NbO-type tungsten mononitride(110) by r2SCAN => E$_{surf}$ 2.46 J m-2
Re$_{2}$C(20$\bar{2}$3) (#194) by r2SCAN => E$_{surf}$ 3.95 J m-2
NaNbS6 (Cc), (13-1) surface by r²SCAN+rVV10 => E$_{surf}$ 0.28 J m-2
Pd$_{2}$La$_{2}$O$_{7}$(111) (#227) by r2SCAN (remark: may be polar) => E$_{surf}$ 1.18 J m-2
Ga$_{3}$Be$_{2}$Cu$_{3}$Te$_{8}$(102) (#81) by r²SCAN+rVV10 => E$_{surf}$ 0.55 J m-2
PaCuSr$_{2}$O$_{6}$(101) (#14) by r2SCAN => E$_{surf}$ 1.17 J m-2
Pt$_{7}$Ni$_{3}$(11$\bar{1}$) (#12) by r2SCAN => E$_{surf}$ 2.01 J m-2
Bi$_{2}$NaKTe$_{4}$(01$\bar{1}$8) (#166) by r²SCAN+rVV10 => E$_{surf}$ 0.32 J m-2
Sn$_{7}$MoMg$_{8}$Sb$_{15}$Te(011) (#1) by r2SCAN => E$_{surf}$ 0.44 J m-2
LiSr15(O2)16 (Cm), (-111) surface by r2SCAN => E$_{surf}$ 0.33 J m-2
HfIrZn (Cmcm), (041) surface by r2SCAN => E$_{surf}$ 1.99 J m-2
In$_{4}$Pt$_{2}$Zr$_{5}$(410) (#62) by r2SCAN => E$_{surf}$ 1.64 J m-2